formula  symmetry  case  theory  calculated band gap [eV]
Au2Cu  -  (001) surface slab, about 11 Å thick, with zinc in place of the outermost gold  DFT (PBEsol)  0.00
CaHgI2  R-3m  -  HSEsol  4.21